r²SCAN predicts that SrTa4O11 [P6_322, #182] has a rigidity modulus of 37 GPa and a Young modulus of 103 GPa.

HSE06, on the structure from r2SCAN+U, of the electrons alone, at long wavelengths predicts that CrP2O7 [P2_1, #4] has a birefringence magnitude of 0.252 and a refractive index n of 1.904.

Boltzmann equation in PET-MAD, on a structure that the potential relaxed and DFT didn't gives Ca3Al2Si3O12 [Ia-3d, #230] (temperature: 300) a wave-like tunneling fraction of κ_L at 300 K from the Boltzmann transport equation with a machine learning potential of 12.96 %, a Γ_4ph/Γ_total of heat-carrying modes (300 K, BTE, ML potential) of 3.3 %, a Λ_50 at 300 K (phonon BTE, MLIP) of 65.3 nm, a κ_lat (a axis, 300 K, MLIP-BTE) of 10.05 W/m·K, a κ_lat along the b axis at 300 K from the phonon Boltzmann equation with a machine-learned potential of 10.05 W/m·K and a c-axis lattice thermal conductivity at 300 K from the Boltzmann transport equation with a machine-learned potential of 10.05 W/m·K. Measurements on it find a thermal conductivity of 5.48 W/(m K) (garnet (grossularite), polycrystal, 298 K) and a thermal conductivity of 5.46 W/(m K) (grossularite, 298 K).

HSE gives IrSb2 [P2_1/c, #14] (temperature: 600) a HSE06 lattice thermal conductivity κ_lat in the c direction at 600 K from the phonon Boltzmann equation of 11.16 W/m·K.